Simulation summary

Cd2Mg2STe2Se [Amm2] was studied in HSE06 hybrid DFT (remark: doubtful: it includes the strain energy of another functional's geometry), where its energy of mixing ΔE$_{mix}$ (reference states: Cd$_2$Mg$_2$SSe$_3$ and Cd$_2$Mg$_2$STe$_3$, both in space group Amm2) equals 4.456 meV atom⁻¹.